Ce<sub>2</sub>SeS<sub>2</sub> in Immm / r2SCAN+rVV10 shifted to the HSE06 gap / long-wavelength index of refraction 2.13 / high-frequency dielectric constant 4.56 / refractive index n (λ = 589 nm) 2.21 / optical birefringence (λ → ∞) 0.076 / birefringence at a wavelength of 589 nm 0.082 / Abbe number 20
MgCoZn in Imma / DFT-r2SCAN / occupation n_3d per Co atom 8.0 / normalized first moment of the occupied Co 3d projected density of states about E<sub>F</sub> -2.06 eV / occupation n_3d per Zn atom 10 / normalized first moment of the occupied Zn 3d projected density of states about E<sub>F</sub> -7.52 eV
FeF3 in C2/m / r2SCAN+U+rVV10 shifted to the HSE06 gap / long-wavelength index of refraction 1.55 / high-frequency dielectric constant 2.40 / refractive index n (λ = 589 nm) 1.57 / optical birefringence (λ → ∞) 0.075 / birefringence at a wavelength of 589 nm 0.081 / Abbe number 36 [experimental value: FeF3 (rhombohedral, R-3c): refractive index = 1.54 (single crystal, at 525 nm)]
TiPd<sub>5</sub>Au<sub>4</sub> in C2/m / DFT-r2SCAN / DOS(E<sub>F</sub>) (with SOC) 0.41 per eV per atom
HfZr<sub>2</sub>B<sub>6</sub> in P6/mmm / DFT-r2SCAN / PDOS(E<sub>F</sub>) of hafnium 5d orbitals per eV per atom of Hf 0.17 / PDOS(E<sub>F</sub>) of zirconium 4d orbitals per eV per atom of Zr 0.19 / PDOS(E<sub>F</sub>) of boron 2p orbitals per eV per atom of B 0.032
CsAg<sub>2</sub>IBr<sub>2</sub> in P2<sub>1</sub>/m / r2SCAN+rVV10 shifted to the HSE06 gap / long-wavelength index of refraction 1.97 / high-frequency dielectric constant 3.90 / refractive index n (λ = 589 nm) 2.04 / optical birefringence (λ → ∞) 0.058 / birefringence at a wavelength of 589 nm 0.080 / Abbe number 18
C<sub>14</sub>H<sub>17</sub>N<sub>3</sub>O<sub>4</sub>S in P-1 / r2SCAN+rVV10 / electron effective mass along b 5.4 m₀
Sr<sub>2</sub>YF<sub>8</sub> in P-1 / DFT-HSE06 / size of the largest magnetic moment inside any fluorine atomic sphere 0.57 μB
CoVO<sub>3</sub> in P-1 / r2SCAN+U / largest on-site spin moment (sphere-integrated) 2.53 μB
Na<sub>2</sub>Cd(PO<sub>4</sub>)F in Pnma / DFT-r2SCAN / elastic modulus c<sub>44</sub> 41.1 GPa / elastic modulus c<sub>55</sub> 38.8 GPa / elastic modulus c<sub>66</sub> 37.3 GPa
Y2Ru3Si5 in Ibam / DFT-r2SCAN / occupation n_4d per Y atom 2.2 / normalized first moment of the occupied Y 4d projected density of states about E<sub>F</sub> -2.92 eV / occupation n_4d per Ru atom 7.6 / normalized first moment of the occupied Ru 4d projected density of states about E<sub>F</sub> -2.82 eV / occupation n_3p per Si atom 2.7 / normalized first moment of the occupied Si 3p projected density of states about E<sub>F</sub> -3.93 eV
YBi<sub>2</sub>SbO<sub>8</sub> in Cmmm / DFT-r2SCAN / absorptive part of the interband relative permittivity at 3 eV 3.7 / absorptive part of the interband relative permittivity at 5 eV 2.7